DFT results

Ta2ZnGa2Al3 (P-4m2) / r²SCAN / interband imaginary permittivity ε″ at 3 eV 24 / interband imaginary permittivity ε″ at 5 eV 18